DFT results

Within PET-OMAD-S (machine-learned potential), ordered ScTiSi0.25Ge0.75 (I4mm) is found to have a volume of 17.9 Å³/atom. Within r2SCAN meta-GGA, Ru3Pd3Al2Ga4 (C2/m) is found to have a volume of 13.8 Å³/atom. Within DFT (PBEsol), K6O2Se (P-31m) is found to have a volume of 31.3 Å³/atom. intermetallic ZrPd2Ag (P4/mmm) was studied in SevenNet-0 (machine-learned potential), where its volume equals 17.7 Å³/atom.